WAsO4 (I41/a)
functional: PET-OMat-S (machine-learned potential)
minimum optical phonon frequency ω_min at the Γ point (imaginary modes negative): 31.77 cm^-1

ZrTi2N3 (I4/mmm)
functional: PET-MAD-S 1.6 (machine-learned potential)
minimum optical phonon frequency ω_min at the Γ point (imaginary modes negative): 160.8 cm^-1